When W on Hf's site next to interstitial O in HfZrO4 (space group Pc) (polar orthorhombic phase, Hf and Zr in alternate (001) planes, charge -1, spin 1/2, about C1 symmetry, nucleus: Zr with 7 O at 2.05 to 2.28 Å, 3.48 Å from the atom with the most spin) is calculated with HSE06 (remark: not checked against measurements), the quadrupolar coupling constant of ⁹¹Zr is -34.7 MHz and the EFG asymmetry (V_xx − V_yy)/V_zz is 0.44.
We ran HSE06 on vanadium (V, which isn't a vacancy) on Zr's site in monoclinic ZrO2 (space group P21/c) (charge +2, spin 1/2, about C1 symmetry, nucleus: Zr with 7 O at 2.03 to 2.23 Å, 2.22 Å from the atom with the most spin) (remark: not checked against measurements; a lower, rearranged state exists) and found that its quadrupolar coupling constant of ⁹¹Zr is -35.2 MHz and its EFG asymmetry (V_xx − V_yy)/V_zz is 0.11.
When a carbon-for-oxygen substitution neighboring a zirconium-for-hafnium substitution in monoclinic hafnium oxide (space group P21/c, monoclinic) (charge +1, spin 1/2, on the O site with 3 Hf at a mean 2.08 Å, about C1 symmetry, nucleus: Zr with 6 O at 2.08 to 2.22 Å and 1 C at 2.14 Å, part of the defect, 2.14 Å from the atom with the most spin) is calculated with r2SCAN on HSE06 geometries, the quadrupolar coupling constant of ⁹¹Zr is 54.9 MHz and the Voronoi spin population of the atom is 0.024 electrons.
When Y on Al's site next to Zr on Al's site in α-Al2O3 (space group R-3c) (charge 0, spin 1/2, about C3 symmetry, nucleus: Zr with 6 O at 2.05 to 2.16 Å, part of the defect and with the most spin) is calculated with HSE06 (remark: not checked against measurements), the quadrupolar coupling constant of ⁹¹Zr is 0.55 MHz.